Compound & Symmetry & System & Theory & Remark & Result \\
\hline
AlSb & F-43m & O substituting for Sb at an intrinsic stacking fault (ISF) on (111), charge state +1 & PBEsol on rescaled r²SCAN geometries (VASP) & not checked against measurements; uncertain by about 0.005 eV from the potential step across the fault & dopant segregation energy at the site closest to the fault plane, taken from the side of the polar fault with the lower dopant energy, negative values meaning segregation is favored -0.039 eV; dopant segregation energy at the most favorable site near the fault, taken from the side of the polar fault with the lower dopant energy, negative values meaning segregation is favored -0.049 eV \\
ZrN & Fm-3m & Mo substituting for Zr at the cation-centred (111) coherent twin boundary & r2SCAN & not checked against measurements; the reference site may not be converged & E$_{seg}$ at the site nearest the fault plane, negative for binding 0.359 eV; segregation energy at the lowest-energy site near the fault (negative = bound) 0.027 eV; change in fault energy per 1% of sites, estimated for a dilute random solid solution 4.5 mJ/m² \\
Os & P6$_{3}$/mmc & Re_Os at the (0001) I2 stacking fault & r2SCAN & not checked against measurements & E$_{seg}$ at the site nearest the fault plane, negative for binding 0.053 eV; segregation energy at the lowest-energy site near the fault (negative = bound) -0.011 eV \\
Ti & P6$_{3}$/mmc & Ti-site Pb at the energy barrier top for 1/3[-12-10] shear on (10-10) & PBEsol on r²SCAN geometries & not checked against measurements & E$_{seg}$ at the site nearest the fault plane, negative for binding -0.150 eV; segregation energy at the lowest-energy site near the fault (negative = bound) -0.302 eV \\